First-principles data

formula & space group & system & experiment & functional & remark & result \\
\hline
Pt8Ti & No. 139 & - & - & r²SCAN & - & elongation of the Wulff shape 1.11; Wulff shape flatness 1; proportion of the equilibrium particle surface occupied by the dominant facet type 51.1 %; average surface energy of the equilibrium crystal shape 1.94 J m⁻²; 5 nm particle formation energy -0.253 eV per atom; equilibrium morphology sphericity 0.94 \\
Ti8Ga7AsF48 & No. 2 & - & - & r2SCAN+U & - & V/N 13 Å^3/atom \\
Pb31LiSe32 & No. 221 & ISPIN = 1 & - & r2SCAN+rVV10 & - & density ρ 8.12 g cm⁻³; crystal binding energy relative to isolated atoms 3.55 eV per atom; electronic DOS g(EF) 0.133 per eV per atom \\
barium zirconium borate (BaZr(BO3)2) & No. 167 & neutral Vac_O, O-rich chemical potentials & - & r²SCAN & - & defect formation enthalpy ΔHf 6.5 eV \\
Y3LaO6 & No. 206 & - & - & r2SCAN+rVV10 & - & elongation of the Wulff shape 1; Wulff shape flatness 1; average surface energy of the equilibrium crystal shape 1.09 J m⁻²; 5 nm particle formation energy -3.695 eV per atom; equilibrium morphology sphericity 0.85 \\
PtS & P42/m & (121) surface & - & RPBE & on (121), C next to Pt, O to S, at a higher saddle than the lowest, with the bond at 1.90 Å & RPBE transition-state energy for CO2 dissociation 1.66 eV \\
W2Nb2Ta & No. 63 & - & - & r²SCAN & - & density ρ 14.32 g cm⁻³; energy above the convex hull of competing phases 23 meV per atom; crystal binding energy relative to isolated atoms 7.40 eV per atom; electronic DOS g(EF) 0.87 per eV per atom \\
Cs2GeTe4 & Pnma & - & - & HSE & - & calculated bandgap energy 1.1 eV \\
omega-phase zirconium & - & ISPIN = 1 & Zr (P63/mmc): cohesive energy = 6.33 eV per atom (sublimation energy); Zr (ω, P6/mmm): density = 6.59 g/cm³ & r²SCAN & - & density ρ 6.55 g cm⁻³; crystal binding energy relative to isolated atoms 5.69 eV per atom; electronic DOS g(EF) 0.866 per eV per atom \\
Ti3La4O12 & No. 148 & - & - & r2SCAN+U & - & net magnetic moment μ 0.0 Bohr magnetons per atom \\
ScNi4P3 & P4/mmm & (001) surface & - & the study of adsorption in HSE06+D4 (starting from r2SCAN's structures) & - & H adsorption energy (HSE06+D4) -0.10 eV \\
SrGeO3 & Pm-3m & (210) surface & - & r²SCAN & - & specific surface energy 1.1 J m⁻² \\
Pt4Ag & I4/m & - & - & r²SCAN & - & density ρ 18.90 g cm⁻³; energy above the convex hull of competing phases 54 meV per atom; crystal binding energy relative to isolated atoms 5.08 eV per atom; electronic DOS g(EF) 1.13 per eV per atom \\
GdCrTeO6 & P-31c & - & - & r²SCAN & - & ΔHf -2.3 eV per atom \\
CoTa2 & No. 140 & - & - & r2SCAN+rVV10 & - & ΔHf -0.2 eV per atom \\
CuRh2Mg3 & No. 65 & - & - & r2SCAN+rVV10 & - & elongation of the Wulff shape 1.04; Wulff shape flatness 1.02; average surface energy of the equilibrium crystal shape 1.796 J m⁻²; 5 nm particle formation energy -0.169 eV per atom; equilibrium morphology sphericity 0.96 \\